compound  space group  system  method  defect formation enthalpy ΔH$_{f}$ [eV]
Pd2AgZn  Fm-3m  neutral Pd-on-Ag antisite, 32-atom cell, from the pure elements  PBEsol  0.09